First-principles data

1. wurtzite GaN with Li on 8.33% of the cation sites and Zr on 16.7% of the cation sites, stress-free, one quasi-random Ga36Zr8Li4N48 cell: r²SCAN+rVV10 (remark: this method missed its lab check) ε_xx^∞ (x ⊥ c) 5.85, ε_zz^∞ (z ∥ c) 6.00
2. (Ca, Zr)-codoped w-GaN with Ca on 16.7% and Zr on 16.7% of cation sites, (0001) epitaxial film, 0% biaxial strain, alloy modeled by one Ga32Ca8Zr8N48 SQS: DFT (LDA) (remark: the same calculation in r2SCAN+rVV10 missed its lab check) ε_xx^∞ (x ⊥ c) 6.43, ε_zz^∞ (z ∥ c) 6.55
3. wurtzite Zn0.67Mg0.33O doped with Si (2.08% of cation sites), charge-compensated by cation vacancies (2.08% of cation sites), fully relaxed, single Zn30Mg16SiO48 SQS: DFT (LDA) (remark: the same calculation in r2SCAN+rVV10 missed its lab check) ε_xx^∞ (x ⊥ c) 3.96, ε_zz^∞ (z ∥ c) 4.04
4. (Mg, Si)-codoped w-GaN with Mg on 8.33% and Si on 8.33% of cation sites, (0001) epitaxial film, +2% biaxial strain, alloy modeled by one Ga40Mg4Si4N48 SQS: r²SCAN+rVV10 (remark: this method missed its lab check) ε_xx^∞ (x ⊥ c) 5.37, ε_zz^∞ (z ∥ c) 5.40